| Crystal | Space group | Case | Method | Remark | Result |
|---|---|---|---|---|---|
| orthorhombic Y2Cu2O5 | Pnma | lithium substitutional on copper (4-fold site), 1 of 8 replaced | PBEsol | - | net spin moment of the cell 0.000 μB; largest spin moment on one atom 0.341 μB |
| monoclinic Y4AlSiNO8 | P21/c | carbon substitutional on nitrogen, 1 of 4 replaced | MVS | - | calculated gap between filled and empty levels 1.403 eV |
| orthorhombic Pt5Pd4(010) surface | Immm | 12.4 Å slab | r²SCAN | - | density of states within about 0.2 eV of the Fermi level 1.951 states/eV per atom |
| tetragonal Zr8Cu(100) surface | I4/mmm | 9.5 Å slab | HSE06 | - | work function 3.41 eV |
| YScIn2N4 | I-4m2 | (100) surface, 7.1 Å film | N12-SX | - | calculated band gap 1.58 eV |
| Ag2In3 | C2/m | (100) surface, 9.0 Å film | r²SCAN | - | mean distance to the nearest neighbour 2.874 Å; distance between the film's outermost nuclei 7.731 Å; shortest distance between two atoms 2.853 Å |
| cubic Ca12Sn3SiO4 | Im-3m | - | SCAN | doubtful: it includes the strain energy of another functional's geometry | energy of mixing from Ca3SnO and Ca3SiO in the Pm-3m structure 2.685 meV/atom |
| tetragonal CaMnFeSi2 | I-4m2 | platinum substitutional on iron, 1 of 5 replaced | HSE06 | doubtful: it includes the strain energy of another functional's geometry | substitution energy -2.70 eV |